Sr4Ir4CdInSi2 (space group I4mm)
functional: r2SCAN+SOC
D(E) averaged from about 0.4 eV below to about 0.4 eV above E_F: 0.385 states/eV per atom

Fe2O3 (space group R-3c)
functional: DFT-r2SCAN
D(E) averaged from about 0.4 eV below to about 0.4 eV above E_F: 0.283 states/eV per atom
DOS spin polarization near E_F: -97.43 %
maximum local spin moment: 0.919 μB
lab value: ordered moment 4.9 μB (hematite, for Fe, bulk)

Ti5VC3N3 (space group P3m1)
functional: AM05
D(E) averaged from about 0.4 eV below to about 0.4 eV above E_F: 0.361 states/eV per atom

Nb3MoW (space group Cmcm)
functional: DFT-PBEsol
D(E) averaged from about 0.4 eV below to about 0.4 eV above E_F: 0.845 states/eV per atom
Voigt–Reuss–Hill shear modulus: 73.77 GPa
Young's modulus E in the Hill approximation: 199.7 GPa
largest normal-mode wavenumber at the simulation cell's Brillouin-zone center: 244.4 1/cm
mixing enthalpy with respect to I4/mmm Nb3Mo2 and I4/mmm Nb3W2: 1.038 meV/atom
Poisson's ratio (Voigt–Reuss–Hill average): 0.353

TiRu6P4 (space group P-6m2)
functional: DFT-PBEsol
D(E) averaged from about 0.4 eV below to about 0.4 eV above E_F: 0.434 states/eV per atom
Voigt–Reuss–Hill shear modulus: 92.65 GPa
Young's modulus E in the Hill approximation: 249.6 GPa
second-order elastic constant C11: 412.8 GPa
second-order elastic constant C12: 222.5 GPa
second-order elastic constant C13: 198.7 GPa

VMn2Zn (space group P4/mmm)
functional: AM05
remark: doubtful
D(E) averaged from about 0.4 eV below to about 0.4 eV above E_F: 0.662 states/eV per atom
DOS spin polarization near E_F: -26.09 %
maximum local spin moment: 2.417 μB

LiPd2Cu9 (space group P-3m1)
functional: DFT (LDA)
D(E) averaged from about 0.4 eV below to about 0.4 eV above E_F: 0.321 states/eV per atom

ordered TaWSe3Te0.5S0.5 (space group Cm)
functional: BEEF-vdW
D(E) averaged from about 0.4 eV below to about 0.4 eV above E_F: 0.502 states/eV per atom